Simulation summary

## GeSi2N4 in R3m, C substituting for N (site 1 of 4), 1 in 16
GGA-PBEsol results
remark: doubtful
total spin magnetic moment of the cell: 0.471 Bohr magnetons
largest atomic spin magnetic moment: 0.127 Bohr magnetons

## ZrPCl in P3m1, trigonal, neutral chlorine vacancy, biaxially strained by +2.4% in the (0001) plane, cell of 27 atoms
PBE+D3(BJ) results
remark: doubtful
total spin magnetic moment of the cell: 0.923 Bohr magnetons

## zinc metasilicate (ZnSiO₃) in Imm2, orthorhombic, phosphorus on the oxygen site (site 3 of 4), 1/30 substitution
r²SCAN results
total spin magnetic moment of the cell: 1 Bohr magnetons
largest atomic spin magnetic moment: 0.292 Bohr magnetons

## YScSiO5 in C2, neutral Y interstitial, 32-atom cell
r2SCAN+rVV10 results
total spin magnetic moment of the cell: 1 Bohr magnetons
largest atomic spin magnetic moment: 0.377 Bohr magnetons

## Na3VO4 in I-42m, neutral H interstitial, under +2.4% of biaxial strain in the (001) plane, 32-atom cell
PBEsol+U results
total spin magnetic moment of the cell: 1 Bohr magnetons
largest atomic spin magnetic moment: 0.897 Bohr magnetons

## Ga₂InYN₄ in I4̄, tetragonal, lead on the yttrium site, 1/4 substitution
LAK results
remark: doubtful
total spin magnetic moment of the cell: 0.375 Bohr magnetons
largest atomic spin magnetic moment: 0.064 Bohr magnetons

## MgCdZnO3 in P3m1, Li substituting for Zn, 1 in 4
PBE+U+D3(BJ) results
remark: doubtful: the run may have ended in a false, metastable or unconverged electronic or spin state
total spin magnetic moment of the cell: 0.003 Bohr magnetons
largest atomic spin magnetic moment: 0.000 Bohr magnetons

## phoenicochroite (Pb₂CrO₅), neutral hydrogen at an interstitial site, calculated in a cell of 32 atoms
r2SCAN+rVV10 results
total spin magnetic moment of the cell: 1 Bohr magnetons
largest atomic spin magnetic moment: 0.702 Bohr magnetons

## zircon-type ZrSiO₄, chlorine on the oxygen site, 1/24 substitution
DFT-LDA results
remark: doubtful
total spin magnetic moment of the cell: 0.000 Bohr magnetons
largest atomic spin magnetic moment: 0.000 Bohr magnetons

## Mn₂Na₁₄O₉ in P3̄, trigonal, neutral oxygen vacancy (site 2 of 3), calculated in a cell of 25 atoms
GGA-PBEsol results
total spin magnetic moment of the cell: 10 Bohr magnetons
largest atomic spin magnetic moment: 4.081 Bohr magnetons

## AlGa₄In₃Se₈ in P3m1, trigonal, mercury on the gallium site (site 1 of 4), 25% Hg-doped
r2SCAN+D3(BJ) results
remark: doubtful
total spin magnetic moment of the cell: 0.156 Bohr magnetons
largest atomic spin magnetic moment: 0.073 Bohr magnetons

## WSeTe, neutral W vacancy in a sheet, 36-atom cell
GGA-PBEsol results
remark: doubtful: the moment doesn't fit the electron count, so bands are partly filled on this k-mesh
total spin magnetic moment of the cell: 2.111 Bohr magnetons
largest atomic spin magnetic moment: 0.130 Bohr magnetons